First-principles data

crystal  space group  functional  result
Ga3B4As4Sb3  R3m  MACE-MPA-0 (machine-learned potential)  atomic volume 19.3 A^3/atom
ordered ZnSe0.5Te0.5  R3m  LDA  atomic volume 24.1 A^3/atom
Ru2Pt2PdMn2Ni  C2/m  PBEsol  longitudinal sound speed in the polycrystalline material 5.565 km/s; transverse elastic wave velocity in the polycrystal 3.124 km/s; θ_D from the mean sound velocity 436.8 K
ordered HgS0.25Te0.75  P-43m  r2SCAN  cell length a 6.421 Å; crystal density 7.634 g cm⁻³; average nearest-neighbor distance 2.706 Å; d_min(S–first shell) 2.628 Å; first-shell S bond distance (max.) 2.628 Å